First-principles data

Q: What does HISS give for an O vacancy with added 2 H near the interface of orthorhombic Hf0.5Zr0.5O2(100) on amorphous SiO2 (in o-Hf0.5Zr0.5O2, 0.3 Å away from interface 1) (remark: one site in one model; the same calculation in HSE06 missed its lab check)?
A: The transition level above valence band of orthorhombic Hf0.5Zr0.5O2 (+2/0) is 4.50 eV and the transition level above valence band of orthorhombic Hf0.5Zr0.5O2 (0/-2) is 5.79 eV.